Calculated properties

Q: What does HSE06 give for vanadium (V, which isn't a vacancy) on Si's site next to interstitial C in 4H-SiC (P63mc) (4H polytype, charge +1, spin 1, on the quasi-cubic site of Si, about C3v symmetry, nucleus: Si with 4 C at 1.86 to 1.92 Å, 3.93 Å from the atom with the most spin, mean of 3 alike) (remark: the ground state is unsure; the isotropic part lacks core polarization)?
A: The isotropic ²⁹Si hyperfine coupling a is -11.2 MHz and the axial ²⁹Si hyperfine coupling b (A∥ = a + 2b) is -1.74 MHz.